Computed values

With HSE, we obtain for vanadium (V, which isn't a vacancy) on B's site in BN (F-43m) (charge +1, spin 1/2, about D2d symmetry, nucleus: B with 4 N at 1.55 to 1.56 Å, 5.13 Å from the atom with the most spin, mean of 8 alike) (remark: in a test radical the isotropic part was over 25% off the all-electron value) a boron-11 hyperfine tensor eigenvalue closest to zero of 0.09 MHz, a boron-11 HFC principal value (second largest in magnitude) of 0.23 MHz, a ¹¹B hyperfine tensor eigenvalue of largest magnitude of 0.66 MHz and a core-polarization contribution to the ¹¹B isotropic hyperfine coupling constant of -0.02 MHz.